a-In–Ga–Zn–O with cation ratio In:Ga:Zn = 1:1:2, H atom (of a hydroxyl; nearest O at 0.966 and 2.81 Å; its O has Zn at 2.05 Å (which has 5 O), Zn at 2.06 Å (4 O), In at 2.37 Å (5 O)) at interstitial H (charge +1; as a hydroxyl; nearest metals Zn at 2.5 Å, Zn at 2.6 Å, In at 2.8 Å, Zn at 2.8 Å and Zn at 2.9 Å) by HSE06 on r2SCAN geometries (remark: such values missed their lab check, which had only other elements; a learned potential made the glass) → ²H quadrupolar coupling constant (C_Q) 0.309 MHz, quadrupolar asymmetry 0.01
amorphous In-Ga-Zn oxide (In:Ga:Zn = 1:2:1), H atom (of a hydroxyl; nearest O at 0.999 and 1.59 Å; its O has Ga at 1.85 Å (which has 4 O), In at 2.13 Å (5 O)) at interstitial H (charge -1; as a hydroxyl; nearest metals Ga at 2.5 Å, Ga at 2.6 Å, Ga at 2.6 Å, In at 2.7 Å and Ga at 3.4 Å) by LAK on r2SCAN geometries (remark: such values missed their lab check, which had only other elements; a learned potential made the glass; metals trap two of the electrons, and in HSE06 such forms are almost never as stable as charge +1; includes a lasting rearrangement of the glass) → ²H quadrupolar coupling constant (C_Q) 0.187 MHz, quadrupolar asymmetry 0.10
a-In–Ga–Zn–O with cation ratio In:Ga:Zn = 3:1:1, H atom (neighbours Ga at 1.66 Å (which has 4 O), In at 1.92 Å (5 O); nearest O at 2.50 and 2.65 Å; H at 2.29 Å) at an O vacancy holding two H (charge 0; as two H on metals; the missing O was bonded to 3 In and 1 Ga; nearest metals Ga at 1.8 Å, In at 2.3 Å, In at 2.7 Å, In at 2.7 Å and In at 3.4 Å) by HSE06 on r2SCAN geometries (remark: such values missed their lab check, which had only other elements; a learned potential made the glass) → ²H quadrupolar coupling constant (C_Q) 0.076 MHz, quadrupolar asymmetry 0.14
non-crystalline InGaZnO$_{4}$, H atom (of a hydroxyl; nearest O at 0.978 and 2.00 Å; its O has Zn at 1.99 Å (which has 4 O), In at 2.18 Å (6 O), Zn at 2.31 Å (5 O)) at interstitial H (charge +1; as a hydroxyl; nearest metals Zn at 2.3 Å, In at 2.5 Å, Zn at 2.6 Å, Ga at 2.6 Å and Zn at 2.8 Å) by r2SCAN (remark: such values missed their lab check, which had only other elements; a learned potential made the glass) → ²H quadrupolar coupling constant (C_Q) 0.255 MHz, quadrupolar asymmetry 0.06
a-In–Ga–Zn–O with cation ratio In:Ga:Zn = 1:3:6, H atom (neighbours Zn at 1.68 Å (which has 3 O), Ga at 1.90 Å (4 O), Zn at 2.22 Å (4 O); nearest O at 2.42 and 2.46 Å) at an O vacancy holding one H (charge -1; as H on metal; the missing O was bonded to 2 Ga and 2 Zn; nearest metals Ga at 1.3 Å, Zn at 1.8 Å, Zn at 2.0 Å, Zn at 3.1 Å and Ga at 3.6 Å) by LAK on r2SCAN geometries (remark: such values missed their lab check, which had only other elements; a learned potential made the glass; metals trap two of the electrons, and in HSE06 such forms are almost never as stable as charge +1; includes a lasting rearrangement of the glass) → ²H quadrupolar coupling constant (C_Q) 0.043 MHz, quadrupolar asymmetry 0.30
amorphous ternary oxide containing gallium and zinc in a mole ratio of 2 to 1, H atom (neighbours Ga at 1.56 Å (which has 3 O), Ga at 2.13 Å (4 O); nearest O at 2.38 and 2.65 Å) at interstitial H (charge -1; as H on metal; nearest metals Ga at 1.6 Å, Ga at 2.1 Å, Ga at 2.9 Å, Zn at 3.1 Å and Zn at 3.2 Å) by r2SCAN (remark: such values missed their lab check, which had only other elements; a learned potential made the glass; usually not the lowest form at this charge; includes a lasting rearrangement of the glass) → ²H quadrupolar coupling constant (C_Q) 0.087 MHz, quadrupolar asymmetry 0.09
non-crystalline In$_{2}$O$_{3}$, H atom (neighbours In at 1.91 Å (which has 5 O), In at 2.06 Å (5 O), In at 2.36 Å (5 O); nearest O at 2.76 and 2.78 Å) at an O vacancy holding one H (charge +1; as H on metal; the missing O was bonded to 4 In; nearest metals In at 1.9 Å, In at 2.2 Å, In at 2.3 Å, In at 2.5 Å and In at 3.7 Å) by LAK on r2SCAN geometries (remark: such values missed their lab check, which had only other elements; a learned potential made the glass) → ²H quadrupolar coupling constant (C_Q) 0.052 MHz, quadrupolar asymmetry 0.22
amorphous ternary oxide containing indium and zinc in a mole ratio of 1 to 1, H atom (neighbours Zn at 1.70 Å (which has 3 O), In at 2.15 Å (5 O), In at 2.24 Å (5 O); nearest O at 2.68 and 2.70 Å) at an O vacancy holding two H (charge +2; as one H on metal and a hydroxyl; the missing O was bonded to 3 In and 1 Zn; nearest metals Zn at 1.9 Å, In at 2.2 Å, In at 2.2 Å, In at 2.7 Å and Zn at 3.3 Å) by LAK on r2SCAN geometries (remark: such values missed their lab check, which had only other elements; a learned potential made the glass; the structure isn't a minimum in HSE06) → ²H quadrupolar coupling constant (C_Q) 0.038 MHz, quadrupolar asymmetry 0.54
a-In–Ga–Zn–O with cation ratio In:Ga:Zn = 4:2:3, H atom (of a hydroxyl; nearest O at 1.020 and 1.48 Å; its O has In at 2.14 Å (which has 6 O), In at 2.18 Å (6 O), In at 2.22 Å (6 O)) at interstitial H (charge -1; as a hydroxyl; nearest metals Zn at 2.4 Å, Zn at 2.6 Å, Ga at 2.7 Å, In at 2.8 Å and In at 2.8 Å) by HSE06 on r2SCAN geometries (remark: such values missed their lab check, which had only other elements; a learned potential made the glass; metals trap two of the electrons, and in HSE06 such forms are almost never as stable as charge +1) → ²H quadrupolar coupling constant (C_Q) 0.147 MHz, quadrupolar asymmetry 0.05
a-In–Ga–Zn–O with cation ratio In:Ga:Zn = 2:1:1, H atom (neighbours Zn at 1.69 Å (which has 4 O), In at 1.91 Å (5 O); nearest O at 2.48 and 2.49 Å) at interstitial H (charge -1; as H on metal; nearest metals Zn at 1.7 Å, In at 1.9 Å, In at 2.6 Å, Zn at 2.7 Å and In at 3.0 Å) by LAK on r2SCAN geometries (remark: such values missed their lab check, which had only other elements; a learned potential made the glass; usually not the lowest form at this charge) → ²H quadrupolar coupling constant (C_Q) 0.044 MHz, quadrupolar asymmetry 0.50
a-In–Ga–Zn–O with cation ratio In:Ga:Zn = 5:1:6, H atom (neighbours Ga at 1.66 Å (which has 3 O), In at 1.88 Å (4 O); nearest O at 2.72 and 2.79 Å) at an O vacancy holding two H (charge 0; as two H on metals; the missing O was bonded to 2 In and 1 Ga; nearest metals Ga at 1.8 Å, In at 2.1 Å, Zn at 3.0 Å, In at 3.2 Å and Zn at 3.4 Å) by HSE06 on r2SCAN geometries (remark: such values missed their lab check, which had only other elements; a learned potential made the glass; includes a lasting rearrangement of the glass) → ²H quadrupolar coupling constant (C_Q) 0.071 MHz, quadrupolar asymmetry 0.34
amorphous ternary oxide containing indium and gallium in a mole ratio of 3 to 1, H atom (of a hydroxyl; nearest O at 0.972 and 2.32 Å; its O has In at 2.13 Å (which has 6 O), Ga at 2.20 Å (5 O), In at 2.25 Å (5 O)) at interstitial H (charge +1; as a hydroxyl; nearest metals In at 2.8 Å, Ga at 2.9 Å, In at 2.9 Å, In at 3.1 Å and In at 3.1 Å) by r2SCAN (remark: such values missed their lab check, which had only other elements; a learned potential made the glass; includes a lasting rearrangement of the glass) → ²H quadrupolar coupling constant (C_Q) 0.279 MHz, quadrupolar asymmetry 0.01
amorphous In-Zn oxide (In:Zn = 1:3), H atom (of a hydroxyl; nearest O at 0.994 and 1.82 Å; its O has In at 2.25 Å (which has 5 O), In at 2.27 Å (6 O), In at 2.34 Å (6 O)) at interstitial H (charge -1; as a hydroxyl; nearest metals Zn at 2.6 Å, In at 2.7 Å, In at 2.8 Å, Zn at 2.9 Å and Zn at 2.9 Å) by r2SCAN (remark: such values missed their lab check, which had only other elements; a learned potential made the glass; it may ionize in a larger cell; metals trap two of the electrons, and in HSE06 such forms are almost never as stable as charge +1) → ²H quadrupolar coupling constant (C_Q) 0.212 MHz, quadrupolar asymmetry 0.03
amorphous In-Ga-Zn oxide (In:Ga:Zn = 10:1:1), H atom (neighbours In at 1.85 Å (which has 4 O), In at 2.01 Å (4 O); nearest O at 2.58 and 2.63 Å) at an O vacancy holding one H (charge +1; as H on metal; the missing O was bonded to 4 In; nearest metals In at 2.2 Å, In at 2.2 Å, In at 2.5 Å, In at 3.1 Å and Zn at 3.4 Å) by LAK on r2SCAN geometries (remark: such values missed their lab check, which had only other elements; a learned potential made the glass) → ²H quadrupolar coupling constant (C_Q) 0.054 MHz, quadrupolar asymmetry 0.41
amorphous ternary oxide containing gallium and zinc in a mole ratio of 1 to 2, H atom (neighbours Zn at 1.65 Å (which has 3 O), Zn at 1.66 Å (4 O), Ga at 2.18 Å (3 O); nearest O at 2.54 and 2.58 Å) at an O vacancy holding one H (charge -1; as H on metal; the missing O was bonded to 2 Ga and 1 Zn; nearest metals Ga at 1.6 Å, Ga at 1.7 Å, Zn at 2.1 Å, Zn at 2.6 Å and Zn at 3.5 Å) by HSE06 on r2SCAN geometries (remark: such values missed their lab check, which had only other elements; a learned potential made the glass; metals trap two of the electrons, and in HSE06 such forms are almost never as stable as charge +1) → ²H quadrupolar coupling constant (C_Q) -0.053 MHz, quadrupolar asymmetry 0.75
amorphous In-Ga-Zn oxide (In:Ga:Zn = 3:1:2), H atom (of a hydroxyl; nearest O at 0.999 and 1.68 Å; its O has In at 2.20 Å (which has 6 O), In at 2.23 Å (6 O), In at 2.27 Å (5 O)) at interstitial H (charge +1; as a hydroxyl; nearest metals In at 2.6 Å, In at 2.6 Å, In at 2.7 Å, Ga at 2.8 Å and Ga at 2.9 Å) by HSE06 on r2SCAN geometries (remark: such values missed their lab check, which had only other elements; a learned potential made the glass) → ²H quadrupolar coupling constant (C_Q) 0.194 MHz, quadrupolar asymmetry 0.06